We ran transition-state theory on r²SCAN+rVV10 on (cyclopentadienyl)tris(dimethylamido)hafnium adsorbed on a full inhibitor layer of butylphosphonic acid (bound by BuPO3H2 → PC4H10O3* + ½ H2; 5.7 per nm²) on clean Ru(0001) surface (in-plane cell area 1.57 nm², pressure of the gas 10 Pa) (remark: not checked against measurements; the reference layer relaxed to a lower form; with estimated vibrations) and found that its log10 of the equilibrium fractional coverage by the intact molecule at 250 °C, ignoring reactions is -8.9.
We ran transition-state theory on optB88-vdW//r²SCAN+rVV10 on bis(ethylcyclopentadienyl)ruthenium adsorbed on a full inhibitor layer of butyl(dimethylamino)dimethylsilane (bound by SiMe2(nBu)(NMe2) + H* → SiC6H15* + C2H7N; 2.1 per nm²), less one molecule per cell, on a-SiO2 slab with 4.1 surface OH per nm² (in-plane cell area 1.45 nm², pressure of the gas 10 Pa) (remark: not checked against measurements; one patch of a glass that a learned potential made; the slab has a lower form; with estimated vibrations) and found that its log10 of the equilibrium fractional coverage by the intact molecule at 250 °C, ignoring reactions is -1.7.
When Mo(CO)6 adsorbed on a full inhibitor layer of trichloro(propyl)silane (bound by Si(nPr)Cl3 + H* → SiC3H7Cl2* + HCl; 2.6 per nm²), less one molecule per cell, on amorphous Si3N4 surface with 4.3 NH2 nm⁻² and 4.3 NH nm⁻² (in-plane cell area 1.16 nm², pressure of the gas 10 Pa) is calculated with transition-state theory on r²SCAN+rVV10 (remark: not checked against measurements; one patch of a glass that a learned potential made; the slab has a lower form; with estimated vibrations), the log10 of the equilibrium fractional coverage by the intact molecule at 250 °C, ignoring reactions is -8.3.
We ran transition-state theory on rev-vdW-DF2//r²SCAN+rVV10 on methoxytrimethylsilane adsorbed on bare W(110) (1.13 nm² cell, gas at 10 Pa) (remark: this method missed its lab check on desorption) and found that its log10 of the equilibrium fractional coverage by the intact molecule at 250 °C, ignoring reactions is -6.5.
When tricarbonyl(trimethylenemethane)ruthenium adsorbed on amorphous Al2O3 with 7.2 OH per nm² (1.11 nm² cell, gas at 10 Pa) is calculated with transition-state theory on r²SCAN+rVV10 (remark: not checked against measurements; one patch of a glass that a learned potential made; the slab has a lower form), the log10 of the equilibrium fractional coverage by the intact molecule at 250 °C, ignoring reactions is -6.8.
We ran transition-state theory on HSE06-D3(BJ)//r²SCAN+rVV10 on H2O adsorbed on a full inhibitor layer of hexanethiol (bound by HexSH + OH* → C6H13S* + H2O; 4.2 per nm²) on a-HfO2 slab with 6.7 surface OH per nm² (in-plane cell area 1.19 nm², pressure of the gas 10 Pa) (remark: r2SCAN+rVV10 missed its lab check on layers' densities and losses; one patch of a glass that a learned potential made) and found that its log10 of the equilibrium fractional coverage by the intact molecule at 250 °C, ignoring reactions is -6.4.
When tricarbonyl(2,3-dimethylbutadiene)ruthenium adsorbed on a full inhibitor layer of butylphosphonic acid (bound by BuPO3H2 → PC4H10O3* + ½ H2; 5.6 per nm²) on clean TiN(100) (in-plane cell area 1.78 nm², pressure of the gas 10 Pa) is calculated with transition-state theory on optB88-vdW//r²SCAN+rVV10 (remark: not checked against measurements; with estimated vibrations), the log10 of the equilibrium fractional coverage by the intact molecule at 250 °C, ignoring reactions is -9.5.
We ran transition-state theory on rev-vdW-DF2//r²SCAN+rVV10 on H2 adsorbed on a full inhibitor layer of acetic acid (bound by AcOH → C2H3O2* + ½ H2; 6.7 per nm²) on bare Cu(111) (1.48 nm² cell, gas at 10 Pa) (remark: r2SCAN+rVV10 missed its lab check on layers' densities and losses) and found that its log10 of the equilibrium fractional coverage by the intact molecule at 250 °C, ignoring reactions is -9.7.
When bis(ethylbenzene)molybdenum adsorbed on a full inhibitor layer of (dimethylamino)trimethylsilane (bound by SiMe3(NMe2) → SiC5H14N* + ½ H2; 2.0 per nm²), less one molecule per cell, on clean Mo(110) surface (in-plane cell area 1.54 nm², pressure of the gas 10 Pa) is calculated with transition-state theory on rev-vdW-DF2//r²SCAN+rVV10 (remark: not checked against measurements; a structure isn't fully relaxed; with estimated vibrations), the log10 of the equilibrium fractional coverage by the intact molecule at 250 °C, ignoring reactions is 0.0.